Computed values

Calculations on polar orthorhombic (space group No. 29) ZrO2 co-substituted with Al (3.12% of cation sites) and Gd (3.12% of cation sites) plus compensating O-site vacancies (1.56% of O sites) (fully relaxed at zero stress, one Zr30AlGdO63 special quasirandom structure, uniform switching path that exchanges the polar and spacer layers) with r2SCAN+rVV10 yield an average anion displacement relative to the cations of 0.487 angstrom and a mean effective charge of an anion over its switching displacement of -1.96 e.

Calculations on o-ZrO2 (Pca2₁, polar) (coherent (nucleation-free) switching via the tetragonal phase, (111) film, -3% biaxial strain) with r2SCAN+rVV10 (remark: the tetragonal structure is distorted) yield an average anion displacement relative to the cations of 0.620 angstrom and a mean effective charge of an anion over its switching displacement of -1.98 e.

Calculations on Ca/Zr co-substituted wurtzite AlN with cation-site fractions of 25% Ca and 25% Zr (σ = 0, Al24Ca12Zr12N48 SQS (one configuration), homogeneous P reversal, wurtzite → h-BN-like → inverted wurtzite) with r2SCAN+rVV10 yield an average anion displacement relative to the cations of 0.968 angstrom and a mean effective charge of an anion over its switching displacement of -3.09 e.

With r2SCAN+rVV10, we obtain for polar orthorhombic (Pca21) HfO2 with Ce on 6.25% of the cation sites ((111) film, -1% biaxial strain, Hf30Ce2O64 SQS cell, homogeneous polarization switching with polar and spacer layers interchanged) an average anion displacement relative to the cations of 0.568 angstrom and a mean effective charge of an anion over its switching displacement of -1.94 e.

With r2SCAN+rVV10, we obtain for polar orthorhombic (space group No. 29) Hf0.5Zr0.5O2 co-substituted with Al (12.5% of cation sites) and Ti (6.25% of cation sites) plus compensating O-site vacancies (3.12% of O sites) (fully relaxed at zero stress, one Hf13Zr13Al4Ti2O62 special quasirandom structure, uniform switching path that exchanges the polar and spacer layers) (remark: a more distorted form of the stress-free polar phase is lower) an average anion displacement relative to the cations of 0.432 angstrom and a mean effective charge of an anion over its switching displacement of -1.95 e.

With r2SCAN+rVV10, we obtain for polar orthorhombic (Pca21) ZrO2 with Ti on 6.25% of the cation sites ((001) film, -3% biaxial strain, Zr30Ti2O64 SQS cell, homogeneous polarization switching with polar and spacer layers interchanged) an average anion displacement relative to the cations of 0.633 angstrom and a mean effective charge of an anion over its switching displacement of -2.08 e.

Calculations on HfO2:Si (polar orthorhombic, Pca2_1) with Si on 3.12% of cation sites and 3.12% of O sites vacant, the vacancies uncompensated (zero stress, one Hf31SiO62 SQS supercell, coherent switching, oxygen moving across the cation planes, Pbcm pathway) with r2SCAN+rVV10 yield an average anion displacement relative to the cations of 0.726 angstrom and a mean effective charge of an anion over its switching displacement of -2.10 e.

Calculations on polar orthorhombic (Pca21) ZrO2 with Si on 6.25% of the cation sites ((111) film at +1% biaxial strain, one quasi-random Zr30Si2O64 cell, uniform polarization reversal with the polar and spacer layers swapping roles) with r2SCAN+rVV10 (remark: the polar phase is strongly distorted) yield an average anion displacement relative to the cations of 0.415 angstrom and a mean effective charge of an anion over its switching displacement of -1.96 e.

Calculations on polar orthorhombic (Pca21) Hf0.5Zr0.5O2 with La on 12.5% of the cation sites, Ge on 6.25% of the cation sites and compensating vacancies on 3.12% of the O sites (stress-free, one quasi-random Hf13Zr13La4Ge2O62 cell, uniform polarization reversal with oxygen crossing the cation planes, through Pbcm) with r2SCAN+rVV10 (remark: includes an atom's hop to another site) yield an average anion displacement relative to the cations of 0.849 angstrom and a mean effective charge of an anion over its switching displacement of -2.00 e.

With r2SCAN+rVV10, we obtain for polar Pca2₁ ZrO2 containing Ca on 3.12% of cation sites together with compensating O-site vacancies on 1.56% of O sites (Zr31CaO63 SQS (one configuration), (111) film strained biaxially by 0%, collective polarization reversal, anions crossing the cation planes, Pbcm-mediated) an average anion displacement relative to the cations of 0.705 angstrom and a mean effective charge of an anion over its switching displacement of -2.00 e.

With r2SCAN+rVV10, we obtain for wurtzite GaN with In on 33.3% of the cation sites ((0001) film at -1% biaxial strain, one quasi-random Ga32In16N48 cell, uniform polarization reversal through the layered hexagonal structure) an average anion displacement relative to the cations of 1.351 angstrom and a mean effective charge of an anion over its switching displacement of -2.94 e.

Calculations on wurtzite AlN with Ca on 8.33% of the cation sites and Si on 8.33% of the cation sites ((0001) film at +2% biaxial strain, one quasi-random Al40Ca4Si4N48 cell, uniform polarization reversal through the layered hexagonal structure) with r2SCAN+rVV10 yield an average anion displacement relative to the cations of 1.118 angstrom and a mean effective charge of an anion over its switching displacement of -3.04 e.

Calculations on polar Pca2₁ ZrO2 with cation-site fractions of 3.12% Ga and 3.12% Ta (no applied stress, one quasirandom Zr30GaTaO64 supercell, single-domain homogeneous reversal by way of the T phase (P4_2/nmc)) with r2SCAN+rVV10 yield an average anion displacement relative to the cations of 0.549 angstrom and a mean effective charge of an anion over its switching displacement of -1.97 e.

Calculations on polar orthorhombic (Pca21) HfO2 with Zr on 25% of the cation sites (no applied stress, one quasirandom Hf24Zr8O64 supercell, single-domain homogeneous reversal by way of the T phase (P4_2/nmc)) with r2SCAN+rVV10 yield an average anion displacement relative to the cations of 0.573 angstrom and a mean effective charge of an anion over its switching displacement of -1.95 e.

With r2SCAN+rVV10, we obtain for o-HfO2 (Pca2₁, polar) (coherent (nucleation-free) switching via the tetragonal phase, (101) film, +2% biaxial strain) an average anion displacement relative to the cations of 0.535 angstrom and a mean effective charge of an anion over its switching displacement of -1.92 e.

Calculations on polar Pca2₁ HfO2 with cation-site fractions of 12.5% Ga and 12.5% Nb (zero stress, one Hf24Ga4Nb4O64 SQS supercell, coherent switching, oxygen moving across the cation planes, Pbcm pathway) with r2SCAN+rVV10 yield an average anion displacement relative to the cations of 0.795 angstrom and a mean effective charge of an anion over its switching displacement of -2.03 e.